Simulation summary

In the lab, Ge0.3Si0.7 (alloy, amorphous) shows an optical gap of 1.5 eV (film, hydrogenated amorphous alloy). With PBE0@PBE, we obtain for ordered Ge0.3Si0.7 (Cm, No. 8) a calculated band gap of 1.7 eV.